Simulation summary

Task: estimate the r2SCAN result for ZrNiAl4 in Cmcm.
Answer: reflectance (λ = 450 nm) 57 %, reflectance (λ = 550 nm) 59 %, reflectance (λ = 633 nm) 55 % and reflectance (λ = 650 nm) 55 %

Q: What does r2SCAN give for Y2Cu2Se in R-3m?
A: The color coordinate L* is 66, the CIELAB red-green coordinate a* is 28, the colour coordinate b* is 15 and the C* is 32.

Q: What does r2SCAN give for La2Cu3InGa4 in P-4m2?
A: The Ga-4p N(EF) per eV per Ga atom is 0.34.

Task: estimate the r2SCAN result for YPd2Sb2 in P4/nmm.
Answer: Sb 5p orbital occupancy per atom 3.5 and normalized first moment of the occupied Sb 5p projected density of states about EF -3.81 eV

Q: What does r2SCAN give for CaYCo in C2/m?
A: The Y 4d orbital occupancy per atom is 2.2, the normalized first moment of the occupied Y 4d projected density of states about EF is -1.38 eV, the Co 3d orbital occupancy per atom is 7.9 and the normalized first moment of the occupied Co 3d projected density of states about EF is -2.16 eV.

Task: estimate the r2SCAN result for Rb2TeO3 in C2/m.
Answer: Vzz at the Te nucleus -37.8 ×10²¹ V/m² and EFG asymmetry parameter η at the Te site 0.00

Task: estimate the r2SCAN+U+rVV10 shifted to the HSE06 gap result for CsFePuCl6 in C2.
Answer: lowest photon energy with direct absorption coefficient α_dir ≥ 1 μm⁻¹ 4.60 eV, calculated blueshift of the absorption onset from the bandgap 1.18 eV, lowest photon energy with direct absorption coefficient α_dir ≥ 10 μm⁻¹ 6.13 eV, 589 nm absorption coefficient due to k-conserving transitions 0.00 per μm and ideal PCE at 0.5 μm absorber thickness (direct transitions only) 0.2 %

Task: estimate the r2SCAN result for Ca2Au7Ge in P-4m2.
Answer: magnitude of CQ(Ge) 26.9 MHz and max. NQR freq. (Ge) 4.48 MHz

Q: What does r2SCAN give for Li3GaAl2O6 in C2/m?
A: The average Bader volume per Li atom is 2.9 Å^3, the average Bader volume per Ga atom is 6.7 Å^3, the average Bader volume per Al atom is 3.1 Å^3 and the average Bader volume per O atom is 12.9 Å^3.

Q: What does r2SCAN+rVV10 shifted to the HSE06 gap give for C18H20N4O8 in P-1?
A: The lowest photon energy with direct absorption coefficient α_dir ≥ 1 μm⁻¹ is 3.91 eV, the calculated blueshift of the absorption onset from the bandgap is 0.90 eV, the lowest photon energy with direct absorption coefficient α_dir ≥ 10 μm⁻¹ is 4.19 eV, the 589 nm absorption coefficient due to k-conserving transitions is 0.00 per μm and the ideal PCE at 0.5 μm absorber thickness (direct transitions only) is 0.5 %.

Q: What does r2SCAN give for Mg2Ir5InSi2 in P4/mbm?
A: The D(EF) is 0.29 per eV per atom.

Q: What does r2SCAN+rVV10 shifted to the HSE06 gap give for RbBaAsSe4 in P21/m?
A: The calculated blueshift of the absorption onset from the bandgap is 0.10 eV, the lowest photon energy with direct absorption coefficient α_dir ≥ 10 μm⁻¹ is 2.68 eV, the 589 nm absorption coefficient due to k-conserving transitions is 3.6 per μm and the ideal PCE at 0.5 μm absorber thickness (direct transitions only) is 23.9 %.

Q: What does r2SCAN+rVV10 give for C12H12Cu3N8 in P-1?
A: The electron DOS mass mde is 14 m0, the effective conduction band density of states (300 K) is 1.4e+21 per cm³, the energy offset of the next same-spin conduction band is 1.99 eV, the opposite-spin CB edge relative to the overall CB minimum is 2.02 eV, the effective mass of a hole (m*h) is 2.2 m0 and the in-plane hole effective mass m*h,∥ is 3.8 m0.

Q: What does r2SCAN give for SrPd3Al5 in Cmcm?
A: The calculated bandgap energy is 0.00 eV.

Task: estimate the r2SCAN result for PbZr3O4F6 in Fm-3m.
Answer: average Bader volume per Pb atom 19.6 Å^3, average Bader volume per Zr atom 9.5 Å^3, average Bader volume per O atom 11.4 Å^3 and average Bader volume per F atom 11.7 Å^3

Task: estimate the r2SCAN result for NdRuSi2 in P21/m.
Answer: color coordinate L* 72, CIELAB red-green coordinate a* -3, colour coordinate b* 2 and C* 3

Task: estimate the r2SCAN result for BaPtSn2Ge in I4mm.
Answer: calculated bandgap energy 0.00 eV

Q: What does r2SCAN give for MgHf4InC2 in P-6m2?
A: The maximum ρλ over the transport axes is 70.6 ×10⁻¹⁶ Ω m².

Task: estimate the r2SCAN result for antiperovskite Mn3RhN in Pm-3m.
Answer: Drude plasma energy ħΩ_p 3.30 eV, rms band velocity at the Fermi level 3.48 ×10⁵ m/s and ρ·λ 17.4 ×10⁻¹⁶ Ω m²

Q: What does r2SCAN give for Mg2InSn2 in Cmmm?
A: The color coordinate L* is 87, the CIELAB red-green coordinate a* is -6, the colour coordinate b* is -5 and the C* is 8.

Q: What does r2SCAN give for NaLiGa2Si4O12 in C2?
A: The hole effective mass along the b axis is 2.6 m0, the effective mass of holes at 2° to the c-axis is 3.0 m0 and the hole effective mass at 2° from the a* axis is 14 m0.

Task: estimate the r2SCAN result for LiLa3SnS7 in P63.
Answer: energy separation between the two highest valence bands 0.02 eV

Task: estimate the r2SCAN result for MnPt4Cu4 in I4/mmm.
Answer: Mn 3d orbital occupancy per atom 5.5, normalized first moment of the occupied Mn 3d projected density of states about EF -2.93 eV, Pt 5d orbital occupancy per atom 9.1, normalized first moment of the occupied Pt 5d projected density of states about EF -3.19 eV, Cu 3d orbital occupancy per atom 9.7 and normalized first moment of the occupied Cu 3d projected density of states about EF -2.61 eV

Task: estimate the HSE06 result for Cs2OsO4 in Cmcm.
Answer: calculated Eg (direct) 2.64 eV